Simulation summary

Crystal	Space group	Method	Result
CuNiRhO$_{4}$	Imma, #74	r2SCAN+U	worst-axis resistivity scaling figure of merit ρ$_{0}$ × λ 49.2 ×10⁻¹⁶ Ω m²; current spin polarisation P 100 %
MgZrZn	P4mm	r2SCAN meta-GGA	worst-axis resistivity scaling figure of merit ρ$_{0}$ × λ 74.3 ×10⁻¹⁶ Ω m²
Ba6PtAu2S	R3	r2SCAN meta-GGA	worst-axis resistivity scaling figure of merit ρ$_{0}$ × λ 92.3 ×10⁻¹⁶ Ω m²
Sr$_{3}$NiGa$_{3}$	C2/m, #12	r2SCAN meta-GGA	worst-axis resistivity scaling figure of merit ρ$_{0}$ × λ 73.9 ×10⁻¹⁶ Ω m²
Ba$_{2}$Au$_{7}$Al$_{12}$	P$\bar{6}$, #174	r2SCAN meta-GGA	worst-axis resistivity scaling figure of merit ρ$_{0}$ × λ 40.6 ×10⁻¹⁶ Ω m²
LaCu2As2	P4/nmm	r2SCAN meta-GGA	worst-axis resistivity scaling figure of merit ρ$_{0}$ × λ 178 ×10⁻¹⁶ Ω m²
Mg$_{4}$Rh$_{3}$Ag	I4/mmm, #139	r2SCAN meta-GGA	worst-axis resistivity scaling figure of merit ρ$_{0}$ × λ 16.8 ×10⁻¹⁶ Ω m²
TiPdPt$_{2}$	P4/mmm, #123	r2SCAN meta-GGA	worst-axis resistivity scaling figure of merit ρ$_{0}$ × λ 39.1 ×10⁻¹⁶ Ω m²
MgNi$_{4}$As$_{2}$	P4$_{2}$/mnm, #136	r2SCAN meta-GGA	worst-axis resistivity scaling figure of merit ρ$_{0}$ × λ 17.1 ×10⁻¹⁶ Ω m²
ScNb5	Cmmm	r2SCAN meta-GGA	worst-axis resistivity scaling figure of merit ρ$_{0}$ × λ 12.3 ×10⁻¹⁶ Ω m²
TiV2Pt	Ama2	r2SCAN meta-GGA	worst-axis resistivity scaling figure of merit ρ$_{0}$ × λ 25.1 ×10⁻¹⁶ Ω m²
Sc$_{3}$ZrSn	P2$_{1}$/m, #11	r2SCAN meta-GGA	worst-axis resistivity scaling figure of merit ρ$_{0}$ × λ 63.3 ×10⁻¹⁶ Ω m²